Simulation summary

Within rSCAN, ordered Mg₀.₇₅Zn₀.₂₅O [Imm2] (under uniaxial strain of +2% in the [100] direction, other dimensions fixed) is found to have a mean electron effective mass of 0.32 electron masses.
Within PBEsol, t-zirconium oxide (P = 7.5 GPa) is found to have a mean electron effective mass of 0.72 electron masses.
BaPbSr₂Hf₄O₁₂ [I4/mmm] (+1% (001) biaxial strain, out-of-plane dimension fixed) was studied in PBEsol, where its mean electron effective mass equals 0.77 electron masses.
Within r2SCAN, ordered Na₀.₅Li₀.₅H [P4/mmm] ((001) plane strained biaxially by +1%) is found to have a mean electron effective mass of 0.47 electron masses.
ordered Ge₀.₅Si₂.₅N₄ [Pm] (uniaxially strained by -2% along [100]) was studied in GFN1-xTB (tight binding), where its mean electron effective mass equals 0.83 electron masses.
Within PBE, W₂MoO₉ [Cmmm] (remark: doubtful) is found to have a mean electron effective mass of 0.23 electron masses.
elpasolite Cs2LiYCl6 [Fm-3m] (+2% uniaxial strain along [110], other dimensions held) was studied in PBEsol, where its mean electron effective mass equals 1.29 electron masses.
Bi2InGaO6 [P-6m2] was studied in PBE, where its mean electron effective mass equals 0.40 electron masses.